With r2SCAN on HSE06 geometries, we obtain for a substitutional chlorine dopant in Si (charge +2, spin 1/2, about C2v symmetry, nucleus: Si with 4 Si at 2.35 to 2.36 Å, 5.68 Å from the atom with the most spin, mean of 2 alike) an atomic spin population (Voronoi partitioning) of 0.005 electrons.